1. molybdenum trifluoride (MoF₃) in R3̄c, (0001) surface plane, terminated by half a layer of F, with Mo beneath: r²SCAN+U calculated E_g(surface) 1.97 eV